First-principles data

Formula, Symmetry, Case, Functional, Remark, Isotropic HFCC of ⁸⁹Y [MHz], Axial component b of the ⁸⁹Y hyperfine tensor (where A∥ = a + 2b) [MHz]
cubic Y2O3, Ia-3, "N on O's site, charge 0, spin 1/2, about C1 symmetry, nucleus: Y with 5 O at 2.24 to 2.35 Å and 1 N at 2.32 Å, 2.32 Å from the atom with the most spin", HSE06, the isotropic part lacks core polarization, 6.58, -0.40